First-principles data

Calculations on an O atom (neighbours In at 2.11 Å (which has 5 O), In at 2.14 Å (5 O), In at 2.16 Å (6 O), Zn at 2.39 Å (5 O)) in indium zinc oxide (amorphous, 2 In per 1 Zn) (pristine structure from quench run 7, 1 eV line broadening, absolute energy scale set by the measured peak of ZnO) with r2SCAN with a full core hole (remark: not checked against measurements; a learned potential made the glass) yield an O K-edge XANES peak height (absolute cross section, peak 1 of 3) of 0.92 Mb, a σ_abs at O K-edge peak 2 of 3 of 0.88 Mb and a σ_abs at the 3rd of 3 O K-edge peaks of 0.76 Mb.

Calculations on the aqueous cleavage of the Si-O bond of Si(OH)3-OC(O)CH3 (a cluster model of deposited SiO2) by H3PO4 (3 further explicit waters, etchant at 1 mol/L, associative path) with B3LYP-D4/C-PCM (remark: this method missed its lab check) yield an increase in Gibbs energy at 25 °C across the pair of points setting the barrier in ωB97M-V of 37.4 kJ mol⁻¹.

With DFT-PBEsol, we obtain for diffusion of the interstitial H along the coincidence interface of Al-terminated θ-CuAl2(001) with Ta-terminated WC-type TaN(0001) (coincidence-site match of 3:15 surface cells, θ = 15°, TaN strain 0.1%, -3.7%) (remark: the same calculation in r2SCAN missed its lab check; an idealized interface) an energy change on moving the defect from bulk CuAl2 to the boundary (negative if energetically favourable) of -0.48 eV.

With DD-PBE0 on HSE06 geometries, we obtain for a Co_Ge center in rutile GeO2 (space group P42/mnm) (charge -2, spin 3/2, about D2h symmetry) a total spin population on the Co atoms of 2.72 electrons, a total spin population on the Ge atoms of 0.01 electrons and a total spin population on the O atoms of 0.27 electrons.

Calculations on a polar Pca2_1 ZrO2(001) slab between the Ti faces of two TiN(111) electrodes shorted together (8 cation planes thick, rock-salt TiN strained to fit the film, abrupt single-domain model, polarization counted from cubic fluorite, with 1/2 F added for each outermost cation at its top interface, polarized away from the top interface) with r2SCAN+rVV10 (remark: not checked against measurements; a band edge is near the Fermi level in r2SCAN+rVV10, so carriers may spill into the film; electrons in the film probably pin an interface's barrier; a band edge is near the Fermi level in r2SCAN+rVV10, so carriers may spill into the film in the reference capacitor; electrons in the film probably pin an interface's barrier in the reference capacitor) yield a top-contact Schottky barrier for electrons minus that of the stoichiometric contact of -0.08 eV.

With DD-PBE0, we obtain for F on O's site in amorphous In-Ga-Zn oxide (In:Ga:Zn = 1:3:2) (mean over sites) (remark: a learned potential made the glass; not checked against measurements; some of its traps are shallow in r2SCAN, and may ionise in a larger cell) a (+1/-1) level's depth below the conduction band minimum of 0.09 eV.

With DFT-r2SCAN, we obtain for an In atom (neighbours O at 2.13, 2.16, 2.19, 2.22, 2.25 and 2.37 Å; nearest metal In at 3.26 Å; 2.53 Å from the defect) at interstitial H (charge +1; as a hydroxyl; nearest metals In at 2.5 Å, In at 2.7 Å, In at 2.7 Å, In at 2.8 Å and In at 2.9 Å) in indium gallium oxide (amorphous, 2 In per 1 Ga) (remark: not checked against measurements; a learned potential made the glass; without the cell's charged background, about 0.2 eV higher per unit of positive charge; with the core hole its sign may differ) an initial-state ΔBE(In 1s) vs. the In mean in the defect-free film of 0.50 eV and an In 1s BE shift (initial state only, same atom, defective minus pristine) of 0.29 eV.

Calculations on interstitial F at the (103)[010] symmetric tilt grain boundary in C11b MoSi2 (one impurity atom per 0.99 nm²) with RPBE (remark: not checked against measurements) yield a most negative segregation energy from an interstitial site in bulk MoSi2 (negative if segregation is favoured) of -1.40 eV.

With rev-vdW-DF2, we obtain for H adatom on the Mo(321) surface with an initial C6H6 areal density of 1.2 nm⁻² (surface cell area 1.67 nm²) (remark: this method missed its lab check on clean surfaces) an E_f [reference species: H2(g)] of -0.81 eV.

Calculations on the band of the Ge-Si stretch of Si bonded to three Cl and Ge (mixed with the symmetric Si-Cl stretch of Cl bonded to Si; skeletal bend at Si bonded to three Cl and Ge; one mode per cell) at the reacting site after the step SiCl2(g) + Cl* → SiCl3* (at a surface Ge atom next to Ge) on Cl-covered Si(001)-2×1 (2.4 nm² cell) with rev-vdW-DF2 (remark: not checked against measurements; the product may have lower forms) yield an infrared intensity per cell for polarization perpendicular to the surface of 0.3 km/mol.

With r2SCAN molecular dynamics, we obtain for one impact of a neutral 25 eV Ar atom on α-quartz SiO2(0001) with a geminal silanol density of 9.7 nm⁻² (incident along the normal, aimed at a point 0.1 Å from the highest Si atom, on a line that passes 1.36 Å from O at the top and 1.42 Å from O 0.2 Å below the top, slab at 0 K, depths below the host's highest atom, negative above it) (remark: the total energy wasn't well conserved; one trajectory, not a mean) a kinetic energy (KE) of the substrate atoms at a simulation time of 1.2 fs of 0.00 eV, a kinetic energy (KE) of the substrate atoms at a simulation time of 7.1 fs of 0.00 eV, a kinetic energy (KE) of the substrate atoms at a simulation time of 13 fs of 0.05 eV, a kinetic energy (KE) of the substrate atoms at a simulation time of 20.4 fs of 2.00 eV, a kinetic energy (KE) of the substrate atoms at a simulation time of 27.6 fs of 9.15 eV and a kinetic energy (KE) of the substrate atoms at a simulation time of 32.1 fs of 12.72 eV.

With DFT-PBEsol, we obtain for polar orthorhombic (Pca21) HfO2 with Nd on 6.25% of the cation sites and compensating vacancies on 1.56% of the O sites (ε = 0% (biaxial), (001) film, Hf30Nd2O63 SQS supercell, uniform P reversal along the tetragonal-mediated path) (remark: not checked against measurements; the tetragonal structure is distorted) an energy barrier to polarisation reversal, ΔEb of 62.7 meV per formula unit, a ΔE(reversed − initial), same dopant site occupancy of 30.9 meV per formula unit and a half the switched polarization along c of 48.6 μC cm⁻².

With DFT-PBEsol, we obtain for Ni3Al (space group Pm-3m) (L12 structure, in shear on (111) along [11-2], other stresses relaxed) (remark: past the first instability in PBEsol) a shortest Ni–Ni bond length at peak stress among bonds present in the unstrained crystal of 2.44 Å, a d_max(Ni–Ni) at peak stress over the neighbour pairs of the undeformed lattice of 2.68 Å, a shortest interatomic distance d(Ni–Al) at the highest stress for pairs that were neighbours before straining of 2.44 Å and a maximum Ni–Al bond length at peak stress (bonds as defined in the unstrained crystal) of 2.68 Å.

Calculations on the (Va_Ga–S_N) defect complex in α-GaN (charge 0, spin 1, about C1 symmetry, nucleus: Ga with 4 N at 1.93 to 1.97 Å, 1.93 Å from the atom with the most spin) with r2SCAN on HSE06 geometries yield a ⁶⁹Ga quadrupole coupling constant of 16.3 MHz and a site spin magnetisation (Voronoi-cell integration) of -0.007 electrons.

With LAK on r2SCAN geometries, we obtain for a Ga atom (bonded to 4 O; 3.94 Å from the defect) at interstitial H (charge +1; as a hydroxyl; nearest metals Ga at 2.3 Å, Zn at 2.4 Å, Ga at 2.5 Å, Ga at 2.5 Å and Zn at 2.6 Å) in gallium zinc oxide (amorphous, 2 Ga per 1 Zn) (remark: such values missed their lab check; a learned potential made the glass) a ⁷¹Ga C_Q of -21.9 MHz.

With HSE06 ΔSCF on r2SCAN+rVV10 geometries, we obtain for an O atom (in ClHInO; bonded to H and In, and to Ga of the surface; donating an H bond to O) of the adsorbed product of the step O-InCl2* + H2O → O-InCl(OH)* + HCl (earlier: InCl3 monomer binds at O-H and loses Cl as HCl) on amorphous InGaZnO4 with 6.9 OH groups/nm² (θ = 0.86 nm⁻²) (remark: its lab check passed, but had no case like this; one small patch, and a learned potential made the glass; the surface is metastable, as it has a lower form; the product may have lower forms) an O 1s BE (vs. E_vac of the adsorbate-free surface, one-point calibration to experiment) of 535.81 eV and an O 1s relative binding energy (substrate line set to zero) of 1.28 eV.

Calculations on C trapped at a vacancy of Ti in CoTi (space group Pm-3m) (C next to 2 Co and 4 Ti, one Co atom moved from its own site to a site of Ti, including the vacancy's formation, C taken from CH4 with release of H2, removed Ti referred to the pure element) with DFT-r2SCAN (remark: not checked against measurements; run without spin, though r2SCAN and PBEsol would make the crystal ferromagnetic; the whole cell distorts, so it may depend much on the cell's size; the whole cell distorts around the lone vacancy, so it may depend much on the cell's size; a site further from the vacancy may bind it more) yield a solution energy E_sol excluding zero-point energy of 1.34 eV and a ZPE-corrected solution energy of 0.80 eV.

Calculations on Si–Ge oxidation by HO2⁻(aq) in SiGe modeled as the Si(GeH3)(SiH3)(OH)-GeH3 cluster (stepwise oxidative pathway, 1 M etchant, 3 added explicit waters) with LC-ωPBE-D3(BJ)/SMD//B3LYP-D4 (remark: this method missed its lab check; ωB97M-V's barriers for Ge and SiGe are far above those from measured etch rates) yield an overall free-energy barrier ΔG‡ (25 °C, largest climb from the reactants or any earlier minimum) of 57.3 kJ mol⁻¹ and a log10 of the Eyring rate constant per bond (s⁻¹) at 25 °C and 1 M etchant of 2.7.

Calculations on the reaction Ru(Me-amd)2(CO)2* + O* → Ru(Me-amd)2(CO)* + CO2* on Ru(0001) precovered with 7.5 O per nm² (1.59 nm² cell, Me-amd: N,N'-dimethylacetamidinate) with harmonic transition-state theory on rev-vdW-DF2 (remark: this method missed its lab check on clean surfaces' barriers; the barrier may be far too high, as the path may not begin at the reactant's lowest pose; the barrier may be too low, as DFT didn't follow the whole path; DFT didn't follow the whole path; may be too fast, as any rise to the separated fragments isn't counted) yield a log10 of the forward reaction rate per site in s⁻¹ at unit coverages and 200 °C of -6.7, a log10 of the forward reaction rate per site in s⁻¹ at unit coverages and 300 °C of -3.2 and a log10 of the forward reaction rate per site in s⁻¹ at unit coverages and 400 °C of -0.7.

With LAK on r2SCAN geometries, we obtain for an O atom (bonded to 2 In and 1 Ga; 3.77 Å from the defect) at interstitial H (charge -1; as a hydroxyl; nearest metals In at 2.5 Å, In at 2.5 Å, In at 2.5 Å, Ga at 2.9 Å and Ga at 3.1 Å) in amorphous In-Ga oxide (In:Ga = 1:2) (remark: such values missed their lab check; a learned potential made the glass; metals trap two of the electrons, and in HSE06 such forms are almost never as stable as charge +1; includes a lasting rearrangement of the glass) a ¹⁷O C_Q of 4.52 MHz.

With LAK on r2SCAN geometries, we obtain for an O atom (bonded to 3 In and 1 Zn; 3.04 Å from the defect) at interstitial H (charge -1; as H on metal; nearest metals In at 1.7 Å, In at 1.8 Å, In at 2.7 Å, Zn at 3.4 Å and Zn at 3.6 Å) in indium zinc oxide (amorphous, 5 In per 1 Zn) (remark: such values missed their lab check; a learned potential made the glass; usually not the lowest form at this charge) a ¹⁷O C_Q of -2.26 MHz.

Calculations on an O atom (bonded to 1 In, 1 Ga and 1 Zn; 3.93 Å from the defect) at interstitial H (charge -1; as H on metal; nearest metals In at 1.8 Å, Zn at 1.9 Å, Zn at 2.5 Å, Zn at 3.0 Å and Zn at 3.0 Å) in amorphous In-Ga-Zn oxide (In:Ga:Zn = 1:3:6) with DFT-r2SCAN (remark: such values missed their lab check; a learned potential made the glass; usually not the lowest form at this charge) yield a ¹⁷O C_Q of 3.72 MHz and a ηQ of 0.10.

Calculations on a regular As-As bond with an added H atom near the Al2O3/As-terminated GaAs(001) interface (interface 1 (Al2O3 on the upper As-terminated GaAs(001) face), 1.0 Å into the GaAs) with DFT-r2SCAN (remark: one site in one model; a metastable level in HSE06; includes a wider rearrangement of the stack; the same calculation in HSE06 missed its lab check) yield a defect transition level (+1/0) above EV of GaAs of 0.00 eV.

With r2SCAN on HSE06 geometries, we obtain for the (O_i–Ti_Si) defect complex in 4H-SiC (space group P63mc) (4H polytype, charge +1, spin 1/2, on the quasi-cubic site of Si, about Cs symmetry, nucleus: C with 4 Si at 1.88 to 1.89 Å, 2.9 Å from the atom with the most spin, mean of 2 alike) (remark: in a test radical the isotropic part was over 25% off the all-electron value) an isotropic ¹³C hyperfine coupling constant of 17.6 MHz and an anisotropic ¹³C HFC A_aniso (A∥ = A_iso + 2A_aniso) of 5.00 MHz.

Calculations on an O atom (bonded to 2 In and 2 Ga; 2.77 Å from the defect) at an O vacancy with one H 2.6 Å away (charge -1; as H on metal; the missing O was bonded to 3 In and 1 Zn; the metals nearest to the vacant site are Ga at 1.7 Å, In at 1.7 Å, In at 2.5 Å, In at 2.9 Å and Zn at 3.2 Å) in amorphous oxide with a metal composition of In:Ga:Zn = 4:1:1 with DFT-r2SCAN (remark: not checked against measurements; a learned potential made the glass; metals trap two of the electrons, and in HSE06 such forms are almost never as stable as charge +1; without the cell's charged background, about 0.2 eV higher per unit of positive charge; with the core hole its sign may differ) yield an initial-state ΔBE(O 1s) vs. the O mean in the defect-free film of 0.12 eV and an O 1s BE shift (initial state only, same atom, defective minus pristine) of -0.05 eV.

With CCSD(T)//ωB97X-D3(BJ), we obtain for the gas-phase dissociative electron attachment e⁻ + NbCl4(SMe) → NbCl3(SMe) + Cl⁻ (remark: not checked against measurements; some of this molecule's thresholds have a large triples correction) a thermodynamic threshold energy at 0 K of -0.57 eV.

Calculations on interstitial O near the interface of SiO2 on 4H-SiC(11-20) (1.0 Å into the amorphous SiO2 from interface 2, bonded to 2 Si at charge +2, bonded to 2 Si at charge -2, Fermi level at the VBM of 4H-SiC, against O2 molecules) with DFT-r2SCAN (remark: one site in one model; not checked against measurements) yield a formation energy (q = 0) of -0.90 eV.

Calculations on Al on Hf's site near the interface of monoclinic HfO2(001) on amorphous SiO2 (interface 2 + 0.6 Å into m-HfO2, 7 oxygen neighbours) with DFT-r2SCAN (remark: one site in one model; the same calculation in HSE06 missed its lab check) yield a 0/-1 transition energy with respect to the valence-band top of monoclinic HfO2 of 0.46 eV.

With ωB97M-V/SMD//B3LYP-D4, we obtain for the second intermediate in Zr–O bond cleavage of Zr(OH)F2-OZr(OH)3 (ZrO2 cluster model) by H3PO4 in water (3 further explicit waters, etchant at 1 mol/L, a path on which the metal first binds the new group; at this point: with the bond whole and a new group other than water on the metal) a WBI(Zr–O_leaving) of 0.40, a central Zr atomic charge (IAO) of 1.83 e and an intrinsic atomic orbital (IAO) charge of the departing oxygen of -0.80 e.

Calculations on near-interface Si dangling bond (back bonds: 2 Si, 1 O) in HfO2 on Si(001) (0.4 Å into the Si from interface 1, the upper (001) face of Si against HfO2, total charge 0, reaction: Si-H + HF → Si-F + H2) with RPBE + transition-state theory with a kT/h prefactor (remark: one path at one site in one model; not checked against measurements) yield a log₁₀ of the forward reaction rate (s⁻¹) including zero-point energy at 125 °C of 6.8, a log₁₀ of the forward reaction rate (s⁻¹) including zero-point energy at 400 °C of 9.5, a log10 of the ZPE-corrected reverse rate constant in s⁻¹ at 125 °C of -6.9 and a log10 of the ZPE-corrected reverse rate constant in s⁻¹ at 400 °C of 1.4.

Calculations on an O atom (bonded to 2 Al at 1.85 to 1.94 Å, 1 Hf at 2.29 Å and 1 Zr at 2.34 Å; 2.4 Å from the defect's centre; 0.3 Å into the amorphous Al2O3 from the interface) at an O vacancy (charge 0; at the interface) in a stack of o-phase Hf0.5Zr0.5O2(100) on an amorphous Al2O3 layer with DFT-HSE06 (remark: one small model of the interface; the alloy is an ordered stand-in) yield an oxygen partial atomic charge (IAO scheme, ground state) of -0.85 e.

With HISS, we obtain for DB_Si (Ge2Si back-bond configuration) near the Si0.75Ge0.25(001)/SiO2/HfO2 interface (Si0.75Ge0.25 at the in-plane lattice constant of Si) (0.6 Å into the Si0.75Ge0.25 from interface 4, the lower (001) face of Si0.75Ge0.25 against SiO2, total charge 0, reaction: Si• + HCl → Si-Cl + H) (remark: one path at one site in one model; not checked against measurements) a reaction energy for infinitely separated reactants and products of 1.40 eV.